First-principles data

Formula, Case, Theory, Remark, Bader net atomic charge (NAC) of Ti [e], Summed ligand Bader charge [e], Outward relaxation of the Ti atom [angstrom], "Shortest Ti-surface bond distance, d_min [angstrom]", Residual coordination number of the Ti atom to the surface
fluorinated anatase TiO2(101) surface bearing 10.3 F per nm², "top Ti atom (originally bonded to 4 O and 2 F) carrying 2 NMe2 (the surface has 2 F fewer), 1.16 nm² cell", r²SCAN+rVV10, a state may be metastable, 2.21, -0.66, 0.30, 1.94, 4